With DFT (LDA), we obtain for Bi1 Ca2 O6 Sb1 in No. 148 an enthalpy of formation of -2.38 eV/atom.
Calculations on Cs1 Li1 Mg1 O2 in No. 12 with r2SCAN+rVV10 (remark: doubtful) yield a direction-averaged hole mass m$_h$ (harmonic mean) of 3.070 m_e.
With evGW0@PBEsol, we obtain for Al1 P1 Si1 in No. 156 (-4.5% uniaxial strain along [0001]) a calculated bandgap of 1.23 eV.
Calculations on Se3 Si2 in No. 166 with r2SCAN+rVV10 yield a minimum optical phonon frequency ω$_{min}$ at the Γ point (imaginary modes negative) of 68.24 cm⁻¹.